Computed values

Ta adatom on free-standing O-doped 1H-MoS2 monolayer (one upper-face S replaced by O), at the site with the largest binding energy
functional: r2SCAN+rVV10
remark: a lower state that displaces an atom of the sheet isn't counted
height relative to the layer mid-plane (negative below): 1.58 Å
electrons lost by Ta according to Bader charge analysis: 1.62 e
local magnetic moment on the Ta atom from Hirshfeld partitioning: 0.03 Bohr magnetons
net spin magnetization: 1 Bohr magnetons
nearest-neighbor Ta–O distance: 1.92 Å
nearest-neighbor Ta–S distance: 2.34 Å

one Ga atom on free-standing monolayer 1H-MoS2 with a vacancy of one Mo and three of its S neighbours (cut from the upper face), at its deepest site
functional: r2SCAN+rVV10
height relative to the layer mid-plane (negative below): 0.00 Å
electrons lost by Ga according to Bader charge analysis: 0.73 e
local magnetic moment on the Ga atom from Hirshfeld partitioning: 0.04 Bohr magnetons
net spin magnetization: 1 Bohr magnetons
nearest-neighbor Ga–S distance: 2.30 Å
nearest-neighbor Ga–Mo distance: 2.65 Å

single Mo atom on free-standing monolayer 1H-WSe2 with a V_WSe3 vacancy complex (one W and three neighbouring Se, cut from the upper face), at the site with the largest binding energy
functional: r2SCAN+rVV10
height relative to the layer mid-plane (negative below): -0.13 Å
electrons lost by Mo according to Bader charge analysis: 0.71 e
local magnetic moment on the Mo atom from Hirshfeld partitioning: 0.00 Bohr magnetons
net spin magnetization: 0 Bohr magnetons
nearest-neighbor Mo–Se distance: 2.48 Å
nearest-neighbor Mo–W distance: 3.14 Å

one iron atom on an unsupported InSe monolayer with one selenium vacancy on the upper side, binding site reached from above the sheet
functional: r2SCAN+rVV10
remark: this method missed its lab check
height relative to the layer mid-plane (negative below): 2.69 Å

one Ti atom on free-standing monolayer 1H-MoS2 with a vacancy of one Mo and three of its S neighbours (cut from the upper face), where it lands from above
functional: r2SCAN+rVV10
remark: this method missed its lab check
height relative to the layer mid-plane (negative below): -0.17 Å

single Mn atom on freestanding 1H-WS2 monolayer with two adjacent S vacancies in the top S layer, adatom site after deposition from below
functional: r2SCAN+rVV10
remark: this method missed its lab check
height relative to the layer mid-plane (negative below): -3.22 Å

one K atom on free-standing monolayer h-BN with a 21.8° tilt boundary of pentagons and heptagons, with B-B bonds, where it lands from above
functional: r2SCAN+rVV10
remark: this method missed its lab check
height relative to the layer mid-plane (negative below): 2.73 Å

single Sn atom on free-standing monolayer 1H-MoSe2 with a V_MoSe3 vacancy complex (one Mo and three neighbouring Se, cut from the upper face), binding site reached from above the sheet
functional: r2SCAN+rVV10
remark: this method missed its lab check
height relative to the layer mid-plane (negative below): 2.12 Å

1H-MoS2 monolayer, free-standing, with one top-side S point vacancy and one Nb atom, binding site reached from above the sheet
functional: r2SCAN+rVV10
remark: this method missed its lab check
height relative to the layer mid-plane (negative below): 1.99 Å

single Rh atom on freestanding 1H-WS2 monolayer with two adjacent S vacancies in the top S layer, at the energy maximum along the penetration reaction coordinate
functional: r2SCAN+rVV10
height relative to the layer mid-plane (negative below): 0.19 Å
electrons lost by Rh according to Bader charge analysis: -0.23 e
local magnetic moment on the Rh atom from Hirshfeld partitioning: 0.16 Bohr magnetons
net spin magnetization: 1 Bohr magnetons
nearest-neighbor Rh–S distance: 2.25 Å
nearest-neighbor Rh–W distance: 2.34 Å

1H-WSe2 monolayer, free-standing, with one top-side Se point vacancy and one V atom, at the energy maximum along the penetration reaction coordinate
functional: r2SCAN+rVV10
height relative to the layer mid-plane (negative below): 0.60 Å
electrons lost by V according to Bader charge analysis: 0.97 e
local magnetic moment on the V atom from Hirshfeld partitioning: 0.56 Bohr magnetons
net spin magnetization: 1 Bohr magnetons
nearest-neighbor V–W distance: 2.38 Å
nearest-neighbor V–Se distance: 2.47 Å

one Rh atom on free-standing monolayer 1H-MoS2 with one S vacancy in the upper face, at 6% biaxial tension, where it lands from below
functional: r2SCAN+rVV10
remark: this method missed its lab check
height relative to the layer mid-plane (negative below): -1.33 Å

single Na atom on free-standing monolayer 1H-WS2 with a V_WS3 vacancy complex (one W and three neighbouring S, cut from the upper face), at the energy maximum along the penetration reaction coordinate
functional: r2SCAN+rVV10
height relative to the layer mid-plane (negative below): -0.50 Å
electrons lost by Na according to Bader charge analysis: 0.81 e
local magnetic moment on the Na atom from Hirshfeld partitioning: 0.01 Bohr magnetons
net spin magnetization: 1 Bohr magnetons
nearest-neighbor Na–S distance: 2.47 Å
nearest-neighbor Na–W distance: 3.06 Å

one Pt atom on a free-standing h-BN sheet, one layer thick, with a 21.8° grain boundary built from 5-7 dislocation cores with B-B bonds, at the energy maximum along the penetration reaction coordinate
functional: r2SCAN+rVV10
height relative to the layer mid-plane (negative below): 0.32 Å
electrons lost by Pt according to Bader charge analysis: -0.71 e
local magnetic moment on the Pt atom from Hirshfeld partitioning: 0.00 Bohr magnetons
net spin magnetization: 0 Bohr magnetons
nearest-neighbor Pt–B distance: 1.95 Å
nearest-neighbor Pt–N distance: 1.97 Å

one silver atom on an unsupported 1T-phase HfSe2 monolayer with one selenium vacancy on the upper side, binding site reached from above the sheet
functional: r2SCAN+rVV10
remark: this method missed its lab check
height relative to the layer mid-plane (negative below): 1.67 Å

1H-WS2 monolayer, free-standing, with one top-side S point vacancy and one Ti atom, binding site reached from above the sheet
functional: r2SCAN+rVV10
remark: this method missed its lab check
height relative to the layer mid-plane (negative below): 1.92 Å

one Ca atom on a free-standing h-BN sheet, one layer thick, with a 21.8° grain boundary built from 5-7 dislocation cores with N-N bonds, binding site reached from above the sheet
functional: r2SCAN+rVV10
remark: this method missed its lab check
height relative to the layer mid-plane (negative below): 1.90 Å

Ni adatom on free-standing single-layer hexagonal BN with an SW defect, binding site reached from above the sheet
functional: r2SCAN+rVV10
remark: this method missed its lab check; the atom heals the defect
height relative to the layer mid-plane (negative below): 1.57 Å

single S atom on a freestanding h-BN monolayer with one N vacancy, the relaxed defect's two sides differ, and one is called the upper, where it lands from below
functional: r2SCAN+rVV10
height above the sheet's mid-plane: -1.33 Å
atoms-in-molecules (Bader) charge of the sulfur atom: -1.39 e
magnetic moment in the PAW sphere of S: 0.05 μB
minimum interatomic distance d_min between guest sulfur and the sheet's boron: 1.90 Å
maximum displacement of the membrane atoms: 0.60 Å
total magnetic moment μ_tot (spin contribution): 1 Bohr magnetons

single Y atom on freestanding 1H-MoS2 monolayer with two adjacent S vacancies in the top S layer, binding site reached from above the sheet
functional: r2SCAN+rVV10
remark: this method missed its lab check
height relative to the layer mid-plane (negative below): 2.30 Å

1H-MoS2 monolayer, free-standing, with one top-side S point vacancy and one Ag atom, adatom site after deposition from below
functional: r2SCAN+rVV10
remark: this method missed its lab check
height relative to the layer mid-plane (negative below): -3.42 Å

1H-NbS2 monolayer, free-standing, with one top-side S point vacancy and one V atom, binding site reached from above the sheet
functional: rev-vdW-DF2
remark: the same calculation in r2SCAN+rVV10 missed its lab check
height relative to the layer mid-plane (negative below): 1.94 Å

Pt adatom on free-standing O-doped 1H-MoS2 monolayer (one upper-face S replaced by O), at the energy maximum along the penetration reaction coordinate
functional: r2SCAN+rVV10
height relative to the layer mid-plane (negative below): 0.18 Å
electrons lost by Pt according to Bader charge analysis: 0.04 e
local magnetic moment on the Pt atom from Hirshfeld partitioning: 0.20 Bohr magnetons
net spin magnetization: 0 Bohr magnetons
nearest-neighbor Pt–O distance: 2.08 Å
nearest-neighbor Pt–S distance: 2.29 Å

1H-NbS2 monolayer, free-standing, with one top-side S point vacancy and one Mn atom, at the energy maximum along the penetration reaction coordinate
functional: rev-vdW-DF2
height relative to the layer mid-plane (negative below): -0.52 Å
electrons lost by Mn according to Bader charge analysis: 0.56 e
local magnetic moment on the Mn atom from Hirshfeld partitioning: 1.93 Bohr magnetons
net spin magnetization: 1.39 Bohr magnetons
nearest-neighbor Mn–S distance: 2.16 Å
nearest-neighbor Mn–Nb distance: 2.51 Å

one Na atom on a free-standing h-BN sheet, one layer thick, with a 21.8° grain boundary built from 5-7 dislocation cores with B-B bonds, at the energy maximum along the penetration reaction coordinate
functional: r2SCAN+rVV10
height relative to the layer mid-plane (negative below): -0.02 Å
electrons lost by Na according to Bader charge analysis: 0.83 e
local magnetic moment on the Na atom from Hirshfeld partitioning: 0.07 Bohr magnetons
net spin magnetization: 1 Bohr magnetons
nearest-neighbor Na–N distance: 1.98 Å
nearest-neighbor Na–B distance: 2.10 Å

Cr adatom on free-standing O-doped 1H-TaS2 monolayer (one upper-face S replaced by O), adatom site after deposition from below
functional: rev-vdW-DF2
remark: the same calculation in r2SCAN+rVV10 missed its lab check
height relative to the layer mid-plane (negative below): -2.12 Å

Al adatom on free-standing single-layer hexagonal BN with an SW defect, adatom site after deposition from below
functional: r2SCAN+rVV10
remark: this method missed its lab check; the atom heals the defect
height relative to the layer mid-plane (negative below): -2.30 Å

one aluminum atom on an unsupported GaSe monolayer with one selenium vacancy on the upper side, binding site reached from above the sheet
functional: r2SCAN+rVV10
remark: this method missed its lab check
height relative to the layer mid-plane (negative below): 2.89 Å

one Mg atom on free-standing monolayer h-BN with a Stone-Wales defect, where it lands from above
functional: r2SCAN+rVV10
remark: this method missed its lab check; the atom heals the defect
height relative to the layer mid-plane (negative below): 3.48 Å

one Hf atom on free-standing monolayer 1H-MoSe2 with a vacancy of one Mo and three of its Se neighbours (cut from the upper face), where it lands from above
functional: r2SCAN+rVV10
remark: this method missed its lab check
height relative to the layer mid-plane (negative below): -0.13 Å

one antimony atom on an unsupported 1T-phase ZrS2 monolayer with one sulfur vacancy on the upper side, adatom site after deposition from below
functional: r2SCAN+rVV10
remark: this method missed its lab check
height relative to the layer mid-plane (negative below): -3.01 Å

1H-WS2 monolayer, free-standing, with one top-side S point vacancy and one Ir atom, at the energy maximum along the penetration reaction coordinate
functional: r2SCAN+rVV10
height relative to the layer mid-plane (negative below): 0.10 Å
electrons lost by Ir according to Bader charge analysis: -0.56 e
local magnetic moment on the Ir atom from Hirshfeld partitioning: 0.34 Bohr magnetons
net spin magnetization: 1 Bohr magnetons
nearest-neighbor Ir–S distance: 2.25 Å
nearest-neighbor Ir–W distance: 2.29 Å